r²SCAN predicts that the (211) surface of Sr3Ir4Sn4 (I-43m) (ending in IrSn (out of SrIrSn) over 2 Ir) has a work function of 3.9 eV.

r²SCAN predicts that the (10-11) surface of Zr2Ru3Sb2 (R3m) (ending in Zr over Ru, Sb, Ru, Zr and Ru) has a work function of 3.1 eV.

r²SCAN gives a Ca3Pt7Al2(0001) slab (R-3m) (half a plane of Pt termination above Ca) a work function of 3.3 eV.

r²SCAN gives a Ba7Al10(10-11) slab (R-3m) (Ba termination above Ba, 2 Al and Al) a work function of 1.9 eV.

r²SCAN gives a Pt2Al3(10-10) slab (P-3m1) (PtAl termination above PtAl) a work function of 4.5 eV.

r²SCAN predicts that a La2Rh6B(100) slab (Fm-3m) (La2Rh2 termination above Rh4B) has a work function of 3.0 eV.

r²SCAN predicts that a LaV2Al20(111) slab (Fd-3m) (3 Al termination above VAl3) has a work function of 4.3 eV.

r²SCAN gives a SrCaCuGeSi2(001) slab (Fmmm) (2 Ca termination above Ge) a work function of 2.9 eV.

r2SCAN+rVV10 gives a Sr4Rh2CuZn(0001) slab (P-6m2) (Sr termination above RhZn) a work function of 2.7 eV.

r²SCAN gives the (101) surface of Ca4YS5 (I4/mmm) (ending in half a plane of Ca over S, Ca, S, Ca, S and Ca) a work function of 2.8 eV.

r²SCAN predicts that a Li7Ge2(010) slab (Cmmm) (Ge termination above Li) has a work function of 3.2 eV.

r²SCAN predicts that the (101) surface of B11 ZrAg (P4/nmm) (ending in half a plane of Zr over Zr) has a work function of 3.4 eV.

r²SCAN predicts that a Ca4Rh3H12(110) slab (Im-3m) (half a plane of H termination above 2 H and Ca2Rh2H2) has a work function of 3.9 eV.

r²SCAN predicts that a Ti2VIr(111) slab (Ama2) (TiV termination above 2 Ti) has a work function of 3.8 eV.

r²SCAN predicts that a CaZnSn(10-10) slab (P63/mmc) (Zn (out of ZnSn) termination above Sn (out of ZnSn) and 2 Ca) has a work function of 3.4 eV.

r²SCAN predicts that an YNiAl3(001) slab (Pnma) (Y termination above Al) has a work function of 2.9 eV.

r²SCAN predicts that a Sc6Ru7Al16(110) slab (Fm-3m) (2 Al termination above 2 Sc) has a work function of 4.1 eV.

r²SCAN predicts that a Ti6Sn2P(11-20) slab (P-62m) (2 Ti termination above Sn2P) has a work function of 3.7 eV.

r²SCAN predicts that a Nb5GaSb2(110) slab (I4/mcm) (2 Nb termination above Sb) has a work function of 3.9 eV.

r²SCAN gives a Ba4Nb14O23(010) slab (Cmmm) (Nb4O5 termination above Nb4O5) a work function of 3.3 eV.

r²SCAN predicts that a ThCr2Si2-type PuCo2Si2(101) slab (half a plane of Pu termination above Co) has a work function of 3.1 eV.

r²SCAN gives a La6SnBi(001) slab (P4/mmm) (LaBi termination above 2 La) a work function of 2.6 eV.

r²SCAN predicts that a TaNbSi2As2(001) slab (P4mm) (As termination above Nb) has a work function of 5.2 eV.

r²SCAN predicts that a Ti2Ta2C3(100) slab (C2/m) (Ta termination above Ti) has a work function of 4.8 eV.